[r²SCAN] BP [F-43m], under uniaxial tension along [100], all other stress components relaxed (remark: not checked against measurements; approximate; only a few wavevectors were tested): true stress at the first instability (an elastic one) = 70.4 GPa, engineering tensile strain at the first instability = 29.5 %